Calculated properties

BiPSe3 (R3m) (at 3 GPa) was studied in DFT (LDA), where its atomic volume equals 22.1 Å³/atom. Within DFT-r2SCAN, In3GaAl2P4As2 (Cm) is found to have a ⟨ε∞⟩ of 9.325 and an orientationally averaged refractive index in the long-wavelength limit of 3.054.